Computed values

| crystal | symmetry | case | method | remark | result | lab value |
|---|---|---|---|---|---|---|
| Zn3Pt2Mg | P6/mmm | - | PBEsol | - | volume 15.9 A^3/atom | - |
| Co4ZrHf | F-43m | - | TM | - | density of electronic states g(E) within roughly 0.2 eV on either side of the Fermi level 1.306 states/eV per atom | - |
| Co6MoTa | P4/mmm | - | EAM (force field) | - | elastic modulus C44 111.6 GPa; Poisson's ratio (Hill) 0.366; speed of sound (longitudinal, polycrystalline) 4.938 km s⁻¹; S-wave velocity of the polycrystalline material 2.271 km s⁻¹; θ_D from the mean sound velocity 330.1 K | - |
| MoVHf6Si4 | C2/m | - | MS0 | - | ΔH_f -0.38 eV per atom | - |
| Cd5Se3Te2 | R3m | -1.5% uniaxial strain along [0001] | r2SCAN | - | ΔE vs. the undeformed cell 1.205 meV atom⁻¹; uniaxial normal stress (compression negative) -0.815 GPa | - |
| GaNaSeTe | I212121 | - | PBEsol | without LO-TO splitting | highest phonon wavenumber at q = 0 (without LO–TO splitting) 243 1/cm | - |
| Mg2Si3 | Pnnm | - | PBEsol | - | ΔH_f 0.23 eV per atom | - |
| VWNbC3 | Imm2 | - | PET-OMat-S (machine-learned potential) | - | ΔH_f -0.25 eV per atom | - |
| BaSr3Zn4In4 | Pm | - | r2SCAN | - | volume 27.4 A^3/atom | - |
| AlSc3 | I4/mmm | - | r2SCAN | - | ΔH_f -0.23 eV per atom | - |
| CrNiF6 | R-3 | - | PBEsol0 | - | calculated E_gap 3.32 eV | - |
| Sn2SrSb2 | C2/m | - | PET-OMAD-S (machine-learned potential) | - | volume 31.5 A^3/atom | - |
| In2Sb2TeS3Se2 | Pm | - | r2SCAN+D3(BJ) | - | ΔH_f -0.35 eV per atom | - |
| body-centered tetragonal zinc(II) oxide | - | - | HISS+SOC | - | calculated direct band gap 3.405 eV | ZnO (P63mc): band gap 3.2 eV (300 K) |
| SiSn | Imm2 | - | LDA | - | calculated E_gap 0.00 eV | - |
| AlInMn4 | Cmmm | - | PET-OMat-S (machine-learned potential) | - | lowest zone-center optical phonon frequency (negative if imaginary) 148.2 1/cm | - |